1. gas-phase dissociative electron attachment e⁻ + Zn(OH)(hfac) → Zn(hfac)⁻ + OH, hfac: hexafluoroacetylacetonato: B2GP-PLYP-D3(BJ)//ωB97X-D3(BJ) (remark: not checked against measurements) thermochemical threshold at 0 K 1.72 eV
2. a-InZnO (In:Zn = 1:3), O atom (bonded to 1 In and 3 Zn; 2.82 Å from the defect) at interstitial H (charge +1; as a hydroxyl; nearest metals Zn at 2.3 Å, Zn at 2.3 Å, Zn at 2.5 Å, Zn at 2.5 Å and In at 2.6 Å): DFT (r2SCAN) (remark: such values missed their lab check; a learned potential made the glass) ¹⁷O quadrupole coupling constant (C_Q) -1.28 MHz, asymmetry parameter η of the electric field gradient tensor 0.88
3. AlMe2(OiPr) adsorbed on bare Ge(100), with buckled dimers (p(2×2)), 0.78 intact molecules per nm²: r²SCAN+rVV10 Bader charge on the adsorbate (net, positive for electron loss) 0.02 e, vacuum level shift upon adsorption -0.26 eV
4. Heusler AlScCu2: DFT (r2SCAN) (remark: not checked against measurements) squared Drude plasma energy 26.6 eV²
5. a-SiO2 with a surface OH coverage of 4.1 per nm², reaction OH* + pyrrole → NC4H4* + H2O, 10 Pa gas pressure, 1.45 nm² cell: transition-state theory on ωB97M-V//r²SCAN+rVV10 (remark: r2SCAN+rVV10 missed its lab check on sticking probabilities; an approximate top, which may be no true saddle; one patch of a glass that a learned potential made; the adsorbed and transition states count from slightly different forms of the surface; the slab has a lower form) log10 of the net rate per site in s⁻¹ at 150 °C, for this reaction in the absence of competing ones -10.7, log10 of the net rate per site in s⁻¹ at 250 °C, for this reaction in the absence of competing ones -8.7, log10 of the net rate per site in s⁻¹ at 350 °C, for this reaction in the absence of competing ones -7.4, log10 of the net rate per site in s⁻¹ at 450 °C, for this reaction in the absence of competing ones -6.4
6. amorphous Si3N4 with surface densities of 4.3 NH2 and 4.3 NH per nm², reaction Mo(CO)6 → MoC6O6(NH2)* (in which the surface's Si-N bond parts, with what it took from the surface in brackets) at a full inhibitor layer of acetylacetone (enol) (bound by Hacac + NH2* → C5H7O2* + NH3; 3.4 per nm²), less one molecule per cell,, 10 Pa gas pressure, 1.16 nm² cell: transition-state theory on ωB97M-V//r²SCAN+rVV10 (remark: not checked against measurements; an unconfirmed saddle; its edge-sharing tetrahedra may be unusually reactive; one patch of a glass that a learned potential made; the product can fall back, so it assumes a further step that takes 1 s; the slab has a lower form; with estimated vibrations) log10 of the net rate per site in s⁻¹ at 150 °C, for this reaction in the absence of competing ones -15.7, log10 of the net rate per site in s⁻¹ at 250 °C, for this reaction in the absence of competing ones -15.2, log10 of the net rate per site in s⁻¹ at 350 °C, for this reaction in the absence of competing ones -14.9
7. gaseous Ir(PF3)4, name: tetrakis(trifluorophosphine)iridium: B2GP-PLYP-D3(BJ)//ωB97X-D3(BJ) (remark: not checked against measurements) vertical ionization potential 8.18 eV, adiabatic ionization energy 6.99 eV, electron affinity (vertical) 3.03 eV, AEA 4.09 eV, vertical electron detachment energy of the anion 5.10 eV
8. Pd [Fm-3m], O migration by the interstitial mechanism, at the highest saddle for diffusion in three dimensions, O next to 3 Pd: DFT (r2SCAN) (remark: run without spin, though r2SCAN would give the crystal moments) d_min(O-Pd) 1.94 angstrom, distance between the O atom and the closest Pd site of the perfect lattice 1.64 angstrom, jump length of O 1.69 angstrom
9. SiMe4 adsorbed on a free sheet of graphene, 0.77 intact molecules per nm²: RPBE-D3//r²SCAN+rVV10 (remark: not checked against measurements) adsorption energy E_ads (negative = exothermic) -0.36 eV
10. trigonal NbLiO3, substitutional Si on the Li site: r²SCAN with HSE06 band edges + a polaron self-interaction correction (remark: the host's gap is unsure) triple donor level (+3/+2) above Ev 4.32 eV, triple donor level (+3/+2) below Ec 0.71 eV
11. A15 Nb3Al [Pm-3n]: DFT (r2SCAN) (remark: not checked against measurements; the phonons aren't converged; the lattice has imaginary phonons at 295 K in one or more functionals) ρ₀ × λ, isotropic constant electron mean free path 7.54 ×10⁻¹⁶ Ω m²
12. gas-phase reaction Pt(MeCp)Me3 + HF → Pt(MeCp)Me2F + CH4: PBE0-D3(BJ) (remark: not checked against measurements) reaction enthalpy at 298 K 7.1 kJ/mol, entropy of reaction, ΔS_rxn (T = 298 K, P = 1 bar) -4 J/(mol K)
13. Ti substituting for Si at the asymmetric 82° grain boundary (-1 3 -2)/(-1 0 1) in C54 TiSi2, lowest arrangement found, 4.97 antisite atoms per nm², with a the shortest axis and c the longest: LAK + Landauer transport (remark: the same calculation in r2SCAN missed its lab check on pure metals' clean boundaries; a lower structure may exist; without spin, though a magnetic state lies lower) RA product 2.27 fΩ m², mean electron reflection probability for incidence from the (-1 3 -2) grain 58.8 %, mean electron reflection probability for incidence from the (-1 0 1) grain 59.7 %, ballistic Landauer conductance per unit area 0.2613 ×10¹⁵ S/m²
14. a-InZnO (In:Zn = 1:2), Zn atom (bonded to 4 O; 3.47 Å from the defect) at an O vacancy (charge 0; the missing O was bonded to 1 In and 3 Zn; nearest metals In at 1.3 Å, Zn at 1.7 Å, Zn at 2.4 Å, Zn at 2.6 Å and Zn at 3.5 Å): HSE06 on r²SCAN geometries (remark: such values missed their lab check; a learned potential made the glass; the sign means little, as η is near 1) C_Q(⁶⁷Zn) 24.5 MHz
15. the gas-phase dissociative ionization e⁻ + GaMe2(NH2) → GaMe2 + NH2⁺ + 2 e⁻: r²SCAN-D4//ωB97X-D3(BJ) (remark: not checked against measurements) thermochemical threshold at 0 K 14.86 eV
16. ion-pair production in the gas phase (e + GaHI → GaH⁺ + I⁻ + e): ωB97M-V//ωB97X-D3(BJ) (remark: not checked against measurements) thermochemical threshold at 0 K 7.10 eV